Simulation summary

Q: What does r2SCAN+rVV10 give for ZnHfN2 (P3m1)?
A: The density is 9.44 g/cm³, the energy relative to competing phases is -66 meV per atom and the cohesion energy is 5.72 eV atom⁻¹.

Q: What does r2SCAN give for ZnHg4Se5 (R3m)?
A: The density is 7.46 g/cm³, the energy relative to competing phases is 25 meV per atom, the cohesion energy is 1.95 eV atom⁻¹ and the DOS at the Fermi level is 0.00 per eV per atom.

Task: estimate the r2SCAN result for ZnZr2As (P4/nmm).
Answer: density 6.16 g/cm³, energy relative to competing phases 509 meV per atom, cohesion energy 4.30 eV atom⁻¹ and DOS at the Fermi level 0.83 per eV per atom

Task: estimate the r2SCAN result for Mg2BiO4 (Fd-3m).
Answer: density 6.21 g/cm³, energy relative to competing phases 58 meV per atom and cohesion energy 4.54 eV atom⁻¹